With PBE, we obtain for GaCo2CuO4 (#12) (remark: doubtful: it includes the strain energy of another functional's geometry) an enthalpy of formation of -0.85 eV per atom. Calculations on NbTaCo6 (P4/mmm) with WC (remark: doubtful: it includes the strain energy of another functional's geometry) yield an enthalpy of formation of -0.20 eV per atom.